DFT results

compound & system & method & remark & BE(O 1s) + Φ(adsorbate-free surface) − BE(O 1s, O bonded to Ru in RuO$_{4}$ gas) [eV] \\
\hline
uncovered (111) face of CoSi$_{2}$ with a terminal silicon–cobalt–silicon trilayer & O atom (bonded to Ru, and to Si of the surface; one of 4 alike) of intact adsorbed RuO4, coverage 0.91 × 10¹⁴ cm⁻² & RPBE ΔSCF on r2SCAN+rVV10 geometries & not checked against measurements; partly dissociated, with a bond stretched by over 18%; may be in another magnetic state; at best metastable, as a reacted form is lower; a bond of the surface opens & -5.00 \\